Simulation summary

compound  symmetry  case  functional  result  experimental value
NbWC  P3m1  -  SevenNet-l3i5 (machine-learned potential)  second-order elastic constant C44 88.40 GPa; VRH Poisson's ratio 0.347; longitudinal wave velocity of the polycrystalline aggregate 5.128 km/s; transverse sound velocity vt of the polycrystalline aggregate 2.484 km/s; Debye characteristic temperature from elastic data 347.7 K  -
Ru4Sn3Si  R3  -  PET-MAD-S 1.6 (machine-learned potential)  second-order elastic constant C44 56.69 GPa  -
tetragonal ZrO2  -  -  PET-OMat-S+D3(BJ) (machine-learned potential)  second-order elastic constant C44 33.78 GPa; VRH Poisson's ratio 0.318  Poisson's ratio = 0.31 (298 K, partially stabilised with 3 mol% Y2O3)
Ga2PAs  P3m1  on the lattice of In2PAs  GFN1-xTB (tight binding)  second-order elastic constant C44 23.50 GPa; VRH Poisson's ratio 0.142; longitudinal wave velocity of the polycrystalline aggregate 4.093 km/s; transverse sound velocity vt of the polycrystalline aggregate 2.644 km/s; Debye characteristic temperature from elastic data 287.1 K  -
InGa4P5  I-4  -  MACE-MPA-0 (machine-learned potential)  second-order elastic constant C44 48.17 GPa; VRH Poisson's ratio 0.278; calculated Vickers hardness (empirical relation) 6.125 GPa; longitudinal wave velocity of the polycrystalline aggregate 5.649 km/s; transverse sound velocity vt of the polycrystalline aggregate 3.130 km/s; Debye characteristic temperature from elastic data 370.5 K  -
PbSnO2Te  I4mm  -  SevenNet-l3i5 (machine-learned potential)  second-order elastic constant C44 9.52 GPa; VRH Poisson's ratio 0.335; longitudinal wave velocity of the polycrystalline aggregate 2.838 km/s; transverse sound velocity vt of the polycrystalline aggregate 1.412 km/s; Debye characteristic temperature from elastic data 173.9 K  -
InGa3Se4  P3m1  -  PET-MAD-S 1.6+D3(BJ) (machine-learned potential)  second-order elastic constant C44 9.63 GPa; VRH Poisson's ratio 0.256  -
LuAgPF  R3m  -  PET-MAD-S 1.6+D3(BJ) (machine-learned potential)  second-order elastic constant C44 45.18 GPa; VRH Poisson's ratio 0.317  -